DFT results

gas-phase reaction Mo(NMe2)6 + H2O → Mo(NMe2)5(OH) + HNMe2
functional: PBE0-D3(BJ)
size of the imaginary frequency along the reaction coordinate at the transition state: 263 1/cm
internuclear distance of the partially broken O-H bond in the activated complex: 1.280 Å
internuclear distance of the partially broken Mo-N bond in the activated complex: 2.392 Å
dTS(N-H), forming bond: 1.150 Å
dTS(Mo-O), forming bond: 2.572 Å

gas-phase reaction B(OiPr)3 + HF → BF(OiPr)2 + iPrOH
functional: PBE0-D3(BJ)
size of the imaginary frequency along the reaction coordinate at the transition state: 876 1/cm
internuclear distance of the partially broken F-H bond in the activated complex: 1.225 Å
internuclear distance of the partially broken B-O bond in the activated complex: 1.520 Å
dTS(O-H), forming bond: 1.134 Å
dTS(B-F), forming bond: 1.805 Å

gas-phase reaction Hf(MeCp)(NMe2)3 → Hf(MeCp)H(NMe2)2 + MeN=CH2
functional: PBE0-D3(BJ)
size of the imaginary frequency along the reaction coordinate at the transition state: 160 1/cm
internuclear distance of the partially broken C-H bond in the activated complex: 2.215 Å
internuclear distance of the partially broken Hf-N bond in the activated complex: 2.610 Å
dTS(Hf-H), forming bond: 1.919 Å

gas-phase reaction Hf(OiPr)4 + H2S → Hf(OiPr)3(SH) + iPrOH
functional: PBE0-D3(BJ)
size of the imaginary frequency along the reaction coordinate at the transition state: 764 1/cm
internuclear distance of the partially broken S-H bond in the activated complex: 1.561 Å
internuclear distance of the partially broken Hf-O bond in the activated complex: 2.075 Å
dTS(O-H), forming bond: 1.288 Å
dTS(Hf-S), forming bond: 2.926 Å

gas-phase reaction MoO2(iPr-amd)2 + H2 → MoO2H(iPr-amd) + HiPr-amd, iPr-amd: N,N'-diisopropylacetamidinato
functional: PBE0-D3(BJ)
size of the imaginary frequency along the reaction coordinate at the transition state: 899 1/cm
d‡(H···H), breaking bond: 0.913 Å
internuclear distance of the partially broken Mo-N bond in the activated complex: 2.930 Å
dTS(N-H), forming bond: 1.409 Å
dTS(Mo-H), forming bond: 1.980 Å

gas-phase reaction SeH(NHtBu) → SeH(NH2) + Me2C=CH2
functional: PBE0-D3(BJ)
size of the imaginary frequency along the reaction coordinate at the transition state: 1175 1/cm
internuclear distance of the partially broken C-H bond in the activated complex: 1.664 Å
internuclear distance of the partially broken N-C bond in the activated complex: 1.564 Å
dTS(N-H), forming bond: 1.150 Å

gas-phase reaction Rh(EtCp)(chd) + H2 → RhH(chd) + EtCpH, chd: 1,3-cyclohexadiene
functional: PBE0-D3(BJ)
size of the imaginary frequency along the reaction coordinate at the transition state: 1064 1/cm
d‡(H···H), breaking bond: 1.226 Å
internuclear distance of the partially broken Rh-C bond in the activated complex: 2.663 Å
dTS(C-H), forming bond: 1.467 Å
dTS(Rh-H), forming bond: 1.605 Å